Simulation summary

| compound | symmetry | system | lab value | theory | remark | average electron effective mass [m_0] |
|---|---|---|---|---|---|---|
| Cd₄P₆ICl | C2 | (010) plane strained biaxially by +1.6% | - | DFT-r2SCAN | - | 0.33 |
| GeHfO₄ | Cmmm | - | - | DFT-PBE | - | 0.33 |
| GaB3N2P2 | Pmm2 | - | - | DFT-r2SCAN | - | 0.49 |
| GeSi11 | Cm | - | - | RPBE | doubtful | 0.29 |
| LaAgO₂ | R3̄m | - | - | MS2 | - | 0.64 |
| β-quartz germania | - | - | - | AM05 | - | 0.39 |
| CdZn₅O₆ | Pmm2 | (001) plane strained biaxially by +0.8% | - | DFT-PBE | - | 0.08 |
| gallium(II) sulfide | P6₃mc | +3.38% shear, axes [11̄00] and [112̄0] | - | DFT (LDA) | - | 0.42 |
| InGaAl2O6 | Cm | +0.75% biaxial strain in the (010) plane | - | DFT (LDA) | - | 0.31 |
| ordered ZnS₀.₅Se₀.₅ | P4̄m2 | (110) plane strained biaxially by +0.75% | - | DFT-PBE | - | 0.13 |
| WMoO6 | P4/mmm | - | - | DFT-PBE | doubtful: the gap is so narrow that the bands may be inverted | 0.22 |
| Mg2AsI | R3m | - | - | WC | - | 0.15 |
| cubic BZO | Pm3̄m | - | - | DFT-r2SCAN | - | 0.51 |
| ordered AlAs₀.₂₅Sb₀.₇₅ | I4̄2m | (001) plane strained biaxially by -2.4% | - | PBE+D3(BJ) | - | 0.33 |
| YLaAl₂O₆ | R3 | - | - | DFT-r2SCAN | - | 0.77 |
| GaB₂N₂P | P3m1 | - | - | GLLB-SC | - | 0.34 |
| W₂Mo₂Se₃Te₅ | P3m1 | +1% uniaxial deformation along [0001] | - | DFT (LDA) | doubtful | 0.46 |
| HfTiSn₂S₈ | C2/m | - | - | GLLB-SC | - | 0.27 |
| ZnInAlO₄ | Imma | - | - | DFT-PBE | - | 0.24 |
| LuSiGeNbO₈ | I4̄m2 | constrained to the LaSiGeNbO₈ lattice | - | DFT-r2SCAN | - | 2.91 |
| K3TaNb2O9 | P4/mmm | - | - | DFT-PBEsol | - | 0.39 |
| GeHf₂O₆ | C222 | under 2 GPa | - | DFT-PBEsol | - | 0.61 |
| LaLuAl2O6 | Imm2 | -1.5% biaxial strain in the (100) plane, other dimensions held | - | DFT-PBE | - | 0.75 |
| PbTe | Cmcm | - | PbTe (cubic, Fm-3m): electron mass 0.22 m_e (298 K) | DFT-r2SCAN | - | 0.20 |
| yttria | Pbcn | - | - | DFT-PBE | - | 1.22 |
| Ba₂CaWS₆ | I4/m | - | - | DFT-PBEsol | doubtful: the gap is so narrow that the bands may be inverted | 0.38 |
| Sn₂GeSi₃N₈ | C2 | (001) in-plane biaxial strain of +1.6%, no out-of-plane cell relaxation | - | DFT-PBE | - | 0.25 |
| MoSeTe | P63mc | - | - | rev-vdW-DF2 | - | 0.54 |
| ordered Cd₀.₇₅Zn₀.₂₅Se | P3m1 | +4.5% shear, axes [112̄0] and [11̄00] | - | DFT-PBE | - | 0.06 |
| In4P3As | Cm | - | - | DFT-r2SCAN | - | 0.06 |
| Na3Ba3BiP2 | P-6 | +3.6% shear strain between [0001] and [11-20] | - | DFT-PBEsol | - | 0.20 |
| lithium ditungstate | P1̄ | (001) plane strained biaxially by +1% | - | optB88-vdW | - | 3.68 |